DFT results

Compound	Symmetry	System	Theory	Remark	Volume [Å³/atom]
ZrPdZn2	Imm2	-	r2SCAN meta-GGA	-	16.1
ordered Fe2As0.5P0.5	Imma	-	PET-OMat-S (machine-learned potential)	not the ground state	12.0
Mg2CdZnO4	P-4m2	-	PET-OMat-S+D3(BJ) (machine-learned potential)	-	13.0
CaNi3ZnAl	P2/m	-1% strain applied along the [100] axis	r2SCAN meta-GGA	-	14.7
Cs2Ga2SeTe3	C2	-	r2SCAN+D3(BJ)+SOC	-	37.4
ZrHfGeS6	P3m1	-	r2SCAN+rVV10	-	21.6
Ti2Co3Al	Cmmm	-	PET-OMat-S (machine-learned potential)	-	12.7
IrRhPt10	I4/mmm	-	SG4	-	14.8